Computed values

With HSE06, we obtain for polar o-Hf0.5Zr0.5O2 with 6.25% of the cations replaced by Mn and 3.12% of the O sites left vacant as compensation (stress-free, one quasi-random Hf15Zr15Mn2O62 cell) a mean static dielectric constant at fixed strain of 22.4, a clamped static relative permittivity along a (long axis) of 19.5, a clamped static relative permittivity along b of 23.1 and a static dielectric tensor component ε33 at fixed strain, with 3 along the polar axis c of 24.5.

With r2SCAN+rVV10, we obtain for tetragonal (P42/nmc) ZrO2 with Sc on 9.38% of the cation sites and V on 9.38% of the cation sites (stress-free, one quasi-random Zr26Sc3V3O64 cell) (remark: this method missed its lab check; the cell is held, and may deform if free) a mean static dielectric constant at fixed strain of 41.2, a minimum principal static dielectric constant (clamped, constant strain) of 21.1, an intermediate principal value of the clamped static dielectric tensor of 47.2 and a highest principal static k value at fixed strain of 55.2.

Calculations on polar o-HfO2 with 6.25% of the cations replaced by Sc and 1.56% of the O sites left vacant as compensation (stress-free, one quasi-random Hf30Sc2O63 cell) with PBEsol yield a mean static dielectric constant at fixed strain of 22.1, a clamped static relative permittivity along a (long axis) of 19.8, a clamped static relative permittivity along b of 23.9 and a static dielectric tensor component ε33 at fixed strain, with 3 along the polar axis c of 22.7.

Calculations on a perovskite SrTiO3 supercell of 4 formula units with 2 Sr replaced by Y and another 1 Sr removed (lowest arrangement found, stress-free, space group Pm, pseudocubic axes a ≤ b ≤ c, single domain at 0 K and fixed strain) with LDA (remark: the same calculation in r2SCAN+rVV10 missed its lab check; the cell is polar, so this may be a frozen ferroelectric's response; omits the quantum motion that keeps real SrTiO3 non-polar) yield an avg. static dielectric constant κ of 50.4, a static dielectric tensor component εaa of 49.3, an εb(0) of 34.7 and a total (ionic + electronic) dielectric constant in the c direction of 67.3.

With r2SCAN+rVV10, we obtain for La-doped, O-deficient tetragonal ZrO2 (P42/nmc) with La on 6.25% of cation sites and compensating vacancies on 1.56% of O sites (stress-free, one quasi-random Zr30La2O63 cell) (remark: this method missed its lab check) a mean static dielectric constant at fixed strain of 57.6, a minimum principal static dielectric constant (clamped, constant strain) of 21.0, an intermediate principal value of the clamped static dielectric tensor of 60.0 and a highest principal static k value at fixed strain of 91.6.

With r2SCAN+rVV10, we obtain for polar o-ZrO2 with 6.25% of the cations replaced by Sc and 1.56% of the O sites left vacant as compensation ((111) film at +3% biaxial strain, one quasi-random Zr30Sc2O63 cell) (remark: not checked against measurements; the polar phase is strongly distorted) a mean static dielectric constant at fixed strain of 34.4, a low-frequency dielectric constant along the growth direction at constant strain of 35.7, an ε∞ (mean) of 4.97, a clamped static relative permittivity along a (long axis) of 22.0, a clamped static relative permittivity along b of 34.5 and a static dielectric tensor component ε33 at fixed strain, with 3 along the polar axis c of 46.8.

With LDA, we obtain for polar orthorhombic (Pca21) ZrO2 with V on 12.5% of the cation sites and compensating vacancies on 3.12% of the cation sites (stress-free, one quasi-random Zr27V4O64 cell) a mean static dielectric constant at fixed strain of 30.1, a clamped static relative permittivity along a (long axis) of 23.3, a clamped static relative permittivity along b of 30.2 and a static dielectric tensor component ε33 at fixed strain, with 3 along the polar axis c of 36.7.

With r2SCAN+rVV10, we obtain for t-phase ZrO2 (space group P42/nmc) with 3.12 cation% Ti (stress-free, one quasi-random Zr31TiO64 cell) (remark: this method missed its lab check) a mean static dielectric constant at fixed strain of 48.0, a minimum principal static dielectric constant (clamped, constant strain) of 18.7, an intermediate principal value of the clamped static dielectric tensor of 62.1 and a highest principal static k value at fixed strain of 63.1.

With r2SCAN+rVV10 with PBEsol's Born charges and ε∞, we obtain for TiO2:Al (rutile, 2 Al_Ti + 1 V_O in 8 f.u.) (one quasi-random cell, stress-free, space group Cm, the ideal rutile cell's axes a ≤ b, single domain at 0 K and fixed strain) (remark: this method missed its lab check; undoped rutile TiO2 comes out much too soft) an avg. static dielectric constant κ of 40.4, a static dielectric tensor component εaa of 43.6, an εb(0) of 43.6 and a total (ionic + electronic) dielectric constant in the c direction of 34.0.

With LDA, we obtain for C-alloyed polar Pca2₁ Hf0.5Zr0.5O2 with C on 6.25% of cation sites (stress-free, one quasi-random Hf15Zr15C2O64 cell) a mean static dielectric constant at fixed strain of 21.4, a clamped static relative permittivity along a (long axis) of 19.3, a clamped static relative permittivity along b of 22.0 and a static dielectric tensor component ε33 at fixed strain, with 3 along the polar axis c of 22.8.

With PBEsol, we obtain for polar o-HfO2 with 6.25% of the cations replaced by Sr and 3.12% of the O sites left vacant as compensation ((001) film at -2% biaxial strain, one quasi-random Hf30Sr2O62 cell) (remark: not checked against measurements) a mean static dielectric constant at fixed strain of 21.1, a low-frequency dielectric constant along the growth direction at constant strain of 22.8, an ε∞ (mean) of 5.04, a clamped static relative permittivity along a (long axis) of 19.1, a clamped static relative permittivity along b of 21.3 and a static dielectric tensor component ε33 at fixed strain, with 3 along the polar axis c of 22.8.

Calculations on P21/c-phase ZrO2 with 6.25% of cation sites Y, 3.12% of cation sites Si and 1.56% of O sites vacant to compensate charge (stress-free, one quasi-random Zr29Y2SiO63 cell) with PBEsol yield a mean static dielectric constant at fixed strain of 20.1, a minimum principal static dielectric constant (clamped, constant strain) of 17.3, an intermediate principal value of the clamped static dielectric tensor of 20.2 and a highest principal static k value at fixed strain of 22.9.

Calculations on monoclinic Hf0.5Zr0.5O2, space group P21/c, doped with strontium (3.12% of cation sites) and containing 1.56% compensating oxygen vacancies (clamped to the polar phase's (001) plane at +3% biaxial strain, in its own lowest orientation, one quasi-random Zr16Hf15SrO63 cell) with r2SCAN (remark: not checked against measurements) yield a mean static dielectric constant at fixed strain of 19.6, a static permittivity normal to the film at fixed strain, with its long axis in the film's plane and its twofold axis in the film's plane of 21.3, an ε∞ (mean) of 4.63, a minimum principal static dielectric constant (clamped, constant strain) of 16.8, an intermediate principal value of the clamped static dielectric tensor of 20.7 and a highest principal static k value at fixed strain of 21.4.

Calculations on tetragonal HfO2 (P42/nmc) with Zr on 25% of cation sites in a layer-by-layer filling of adjacent cation planes normal to the polar phase's c axis (stress-free, Hf24Zr8O64 cell) with PBEsol (remark: the same calculation in r2SCAN+rVV10 missed its lab check; functionals disagree widely) yield a mean static dielectric constant at fixed strain of 73.1, a minimum principal static dielectric constant (clamped, constant strain) of 18.4, an intermediate principal value of the clamped static dielectric tensor of 97.9 and a highest principal static k value at fixed strain of 103.1.

Calculations on rutile-structured TiO2 with Sr-for-Ti and F-for-O substitutions (1 and 2, respectively, per 16-f.u. supercell) (lowest arrangement found, stress-free, space group P1, the ideal rutile cell's axes a ≤ b, single domain at 0 K and fixed strain) with PBEsol (remark: the same calculation in r2SCAN+rVV10 missed its lab check; the rutile cell can't hold a distortion that may lower it; the cell is polar, so this may be a frozen ferroelectric's response; undoped rutile TiO2 comes out much too soft) yield an avg. static dielectric constant κ of 162, a static dielectric tensor component εaa of 121, an εb(0) of 103 and a total (ionic + electronic) dielectric constant in the c direction of 263.

Calculations on Y/V co-substituted rutile TiO2 (1 Y and 1 V per 8 f.u., each replacing one Ti) (lowest arrangement found, stress-free, space group Cm, the ideal rutile cell's axes a ≤ b, single domain at 0 K and fixed strain) with r2SCAN+rVV10 with PBEsol's Born charges and ε∞ (remark: this method missed its lab check; functionals give different forms of the rutile cell; the cell is polar, so this may be a frozen ferroelectric's response; undoped rutile TiO2 comes out much too soft) yield an avg. static dielectric constant κ of 62.7, a static dielectric tensor component εaa of 56.0, an εb(0) of 56.0 and a total (ionic + electronic) dielectric constant in the c direction of 76.0.